Calculated properties

formula; space group; system; functional; result
Ga5Sb3Bi2; No. 160; -; PBE; calculated E_gap 0.00 eV
HfTaSe2Te2; -; two-dimensional structure, uniaxial strain of +4% parallel to the shortest primitive vector; SevenNet-0 (machine-learned potential); "strain energy per atom 5.515 meV per atom; σ2D (uniaxial, tensile positive) 1.087 N/m"
Sr2YInTe5; No. 4; in the unit cell of Ba2YInTe5; PBE; calculated smallest direct gap 0.763 eV
Sb2SeTe2; -; two-dimensional structure; PBE; "a 4.231 Å; nearest-neighbor distance averaged over all atoms 2.975 Å; thickness excluding van der Waals radii 7.286 Å; d_min(Se–first shell) 2.839 Å; maximum first-shell Se–neighbour separation r_max 2.839 Å"